Calculated properties

Calculations on Pu2OCl3 (C2/m) with r²SCAN yield a volume of 24 A^3/atom. With r2SCAN+U, we obtain for AgCu3Cr4O12 (Im-3) a log-log slope of magnetic moment versus volume of 0.82 and a hydrostatic bulk modulus of 225 GPa.